- reaction Ru(C6H6)* → Ru(cyclo[CCHCHCHCHCH])* + H* on Ru(0001): RPBE//rev-vdW-DF2 transition-state energy relative to the adsorbed reactant 1.44 eV
- SiH₂F₂* → SiHF₂* + H* on Mo(110): r²SCAN+rVV10//rev-vdW-DF2 (remark: the same calculation in rev-vdW-DF2 missed its lab check; it probably has a faster way to split) transition-state energy relative to the adsorbed reactant 0.02 eV, transition-state energy referenced to the vapor-phase reactant -2.41 eV